crystal, space group, theory, result
tetragonal NaCuO (sodium copper oxide), I4/mmm, DFT-PBEsol, energy of formation -1.0 eV/atom
tetragonal YLuAl2O6 (yttrium lutetium aluminum oxide), I-42m, HSE06@PBE, calculated smallest direct gap 5.674 eV
trigonal MoVSSe3, P3m1, r2SCAN+rVV10, density of states within about 0.2 eV of the Fermi level 0.077 states/eV per atom; spin polarisation near the Fermi level -46.52 %; largest spin moment on one atom 1.066 μB
Co3Cu3Cd2N2, P-4m2, HSE03, largest spin moment on one atom 1.632 μB